DLPNO-CCSD(T)/CBS//B3LYP-D4 plus ωB97M-V/SMD solvation with no outer waters run on TeO(OH)2(H2O) + C6H6O2 = Te(C6H4O2)(OH)2 + 2 H2O (aqueous), ligand, in any protonation state: catecholate (remark: not checked against measurements, and ωB97M-V/SMD's mean absolute error on binding constants is 9.3 log units) finished: log10 of the equilibrium constant at 25 °C = 4.4
ωB97M-V/SMD//B3LYP-D4 with no outer waters run on complexation reaction [Hf(OH)4(H2O)2] + C7H6O2 ⇌ [Hf(C7H5O2)(OH)3(H2O)2] + H2O in aqueous medium, ligand, in any protonation state: benzoate (remark: not checked against measurements, and ωB97M-V/SMD's mean absolute error on binding constants is 9.3 log units) finished: log10 of the equilibrium constant at 25 °C = 4.5, standard Gibbs energy of reaction at 25 °C = -25.9 kJ/mol